Simulation summary

Calculations on monoclinic Ba4InRh (C2/c) with r2SCAN (remark: elastically unstable) yield an elastic constant C46 of 2.5 GPa.
Calculations on tetragonal InNi6Ti (P4/mmm) with r2SCAN yield an elastic constant C11 of 263 GPa, an elastic constant C12 of 158 GPa, an elastic constant C13 of 158 GPa, an elastic constant C33 of 257 GPa, an elastic constant C44 of 119 GPa and an elastic constant C66 of 124 GPa.
With r2SCAN+U, we obtain for trigonal Mn2O6Ti (P-31m) an elastic constant C11 of 435 GPa, an elastic constant C12 of 157 GPa, an elastic constant C13 of 170 GPa, an elastic constant C33 of 335 GPa, an elastic constant C44 of 164 GPa and an elastic constant C15 of 3.2 GPa.
With r2SCAN+rVV10, we obtain for triclinic Al2P4S13 (P-1) an elastic constant C11 of 32.7 GPa, an elastic constant C12 of 8.3 GPa, an elastic constant C13 of 15.4 GPa, an elastic constant C22 of 64.0 GPa, an elastic constant C23 of 9.3 GPa and an elastic constant C33 of 27.3 GPa.
Calculations on tetragonal Au4Sr (I4/mmm) with r2SCAN (remark: elastically unstable) yield an elastic constant C11 of 133 GPa, an elastic constant C12 of 97.5 GPa, an elastic constant C13 of 58.2 GPa, an elastic constant C33 of 99.6 GPa, an elastic constant C44 of -2.6 GPa and an elastic constant C66 of 11.2 GPa.
With r2SCAN+rVV10, we obtain for monoclinic As3Bi4S (Pm) an elastic constant C46 of 15.0 GPa.
Calculations on Ca5CuAg4 (P4/mmm) with r2SCAN yield an elastic constant C11 of 58.3 GPa, an elastic constant C12 of 31.6 GPa, an elastic constant C13 of 32.0 GPa, an elastic constant C33 of 59.2 GPa, an elastic constant C44 of 18.7 GPa and an elastic constant C66 of 18.5 GPa.
Calculations on triclinic C26H32N4O8Zn (P-1) with r2SCAN+rVV10 yield an elastic constant C24 of -2.6 GPa, an elastic constant C25 of 3.3 GPa, an elastic constant C26 of 6.3 GPa, an elastic constant C34 of -0.7 GPa, an elastic constant C35 of 3.5 GPa and an elastic constant C36 of -1.5 GPa.
With r2SCAN+rVV10, we obtain for orthorhombic GaSr3Zn (Cmcm) an elastic constant C11 of 53.5 GPa, an elastic constant C12 of 13.8 GPa, an elastic constant C13 of 8.8 GPa, an elastic constant C22 of 35.5 GPa, an elastic constant C23 of 13.6 GPa and an elastic constant C33 of 54.7 GPa.
With r2SCAN+U, we obtain for rhombohedral FeIn2O6Sc (R3) an elastic constant C15 of 5.2 GPa.
With r2SCAN, we obtain for monoclinic InO3Ta (C2/m) an elastic constant C46 of 10.9 GPa.
Calculations on Y8CuSe4S3 (R-3m) with r2SCAN yield an elastic constant C11 of 136 GPa, an elastic constant C12 of 45.8 GPa, an elastic constant C13 of 59.4 GPa, an elastic constant C33 of 123 GPa, an elastic constant C44 of 61.3 GPa and an elastic constant C14 of -24.1 GPa.
With r2SCAN, we obtain for Sc4N2S3 (C2/m) an elastic constant C11 of 174 GPa, an elastic constant C12 of 65.6 GPa, an elastic constant C13 of 56.7 GPa, an elastic constant C22 of 206 GPa, an elastic constant C23 of 54.6 GPa and an elastic constant C33 of 171 GPa.
With r2SCAN+U, we obtain for WP3O9 (Cc) an elastic constant C44 of 37.8 GPa, an elastic constant C55 of 33.1 GPa, an elastic constant C66 of 41.7 GPa, an elastic constant C15 of -15.4 GPa, an elastic constant C25 of 7.5 GPa and an elastic constant C35 of 3.9 GPa.
With r2SCAN, we obtain for monoclinic Fe2LaSi4Y (Pm) an elastic constant C11 of 204 GPa, an elastic constant C12 of 68.2 GPa, an elastic constant C13 of 40.8 GPa, an elastic constant C22 of 178 GPa, an elastic constant C23 of 58.9 GPa and an elastic constant C33 of 165 GPa.
Calculations on MgAu4Zn5 (C2/m) with r2SCAN yield an elastic constant C44 of 21.2 GPa, an elastic constant C55 of 20.0 GPa, an elastic constant C66 of 38.7 GPa, an elastic constant C15 of 23.4 GPa, an elastic constant C25 of -1.0 GPa and an elastic constant C35 of -7.4 GPa.
Calculations on orthorhombic Ru4V3Zn (Pmmm) with r2SCAN yield an elastic constant C44 of 101 GPa, an elastic constant C55 of 124 GPa and an elastic constant C66 of 116 GPa.
With r2SCAN, we obtain for tetragonal Hf4VZn3 (P4/mmm) an elastic constant C11 of 165 GPa, an elastic constant C12 of 109 GPa, an elastic constant C13 of 102 GPa, an elastic constant C33 of 168 GPa, an elastic constant C44 of 90.7 GPa and an elastic constant C66 of 82.2 GPa.
Calculations on orthorhombic BFeNi2O5 (Pbam) with r2SCAN+U yield an elastic constant C44 of 49.1 GPa, an elastic constant C55 of 62.3 GPa and an elastic constant C66 of 120 GPa.
With r2SCAN, we obtain for BaRh2Si2 (P21/c) an elastic constant C11 of 178 GPa, an elastic constant C12 of 91.3 GPa, an elastic constant C13 of 80.4 GPa, an elastic constant C22 of 134 GPa, an elastic constant C23 of 92.5 GPa and an elastic constant C33 of 158 GPa.
Calculations on rhombohedral Ca2Pd2Zn15 (R-3m) with r2SCAN yield an elastic constant C11 of 156 GPa, an elastic constant C12 of 57.0 GPa, an elastic constant C13 of 48.6 GPa, an elastic constant C33 of 157 GPa, an elastic constant C44 of 34.6 GPa and an elastic constant C14 of -1.5 GPa.
Calculations on tetragonal CuTiW (P4/nmm) with r2SCAN yield an elastic constant C11 of 321 GPa, an elastic constant C12 of 146 GPa, an elastic constant C13 of 127 GPa, an elastic constant C33 of 308 GPa, an elastic constant C44 of 81.9 GPa and an elastic constant C66 of 106 GPa.
With r2SCAN+rVV10, we obtain for GaCrTe3 (Pnma) an elastic constant C44 of 13.1 GPa, an elastic constant C55 of 21.6 GPa and an elastic constant C66 of 17.1 GPa.
With r2SCAN, we obtain for tetragonal PdSiSn2Sr (I4mm) an elastic constant C11 of 102 GPa, an elastic constant C12 of 53.1 GPa, an elastic constant C13 of 57.6 GPa, an elastic constant C33 of 110 GPa, an elastic constant C44 of 36.9 GPa and an elastic constant C66 of 32.6 GPa.